When Hg2PI [#115] is calculated with DFT (r2SCAN), the formation energy from the elements is -0.11 eV per atom.

When Cu3NiY4Si4 [#25] is calculated with DFT (r2SCAN), the formation energy from the elements is -0.74 eV per atom.

When BiCsBr2F2 [#123] is calculated with DFT (r2SCAN), the formation energy from the elements is -2.00 eV per atom.

We ran r2SCAN+rVV10 on SrBaAs2 [#189] and found that its formation energy from the elements is -1.30 eV per atom.

When PdBr2F [#71] is calculated with r2SCAN+rVV10, the formation energy from the elements is -0.73 eV per atom.

When InNb4Ti [#65] is calculated with DFT-PBEsol, the formation energy from the elements is -0.04 eV per atom.

We ran DFT (r2SCAN) on AgCs5Cl4 [#166] and found that its formation energy from the elements is -1.76 eV per atom.

When KPd3In2 [P6/mmm] is calculated with DFT-PBEsol, the formation energy from the elements is -0.39 eV per atom.

We ran DFT (r2SCAN) on Be3Pd2Y [#191] and found that its formation energy from the elements is -0.49 eV per atom.

We ran DFT (r2SCAN) on LuInGa2 [P4/mmm] and found that its formation energy from the elements is -0.45 eV per atom.

We ran r2SCAN+D4 on NbBr2F2 [#71] and found that its formation energy from the elements is -2.20 eV per atom.

We ran hybrid DFT (HSE06) on Ba2HfSnO6 [P4/mmm] and found that its formation energy from the elements is -2.87 eV per atom.

We ran DFT (r2SCAN) on Rb2TaNbO6 [R3m] and found that its formation energy from the elements is -2.76 eV per atom.

We ran DFT (r2SCAN) on NaCl-type PaP and found that its formation energy from the elements is -1.46 eV per atom.

When YRh4B4 [P42/nmc] is calculated with DFT (r2SCAN), the formation energy from the elements is -0.64 eV per atom.

We ran r2SCAN+rVV10 on Ti5AlC3H [#160] and found that its formation energy from the elements is -0.86 eV per atom.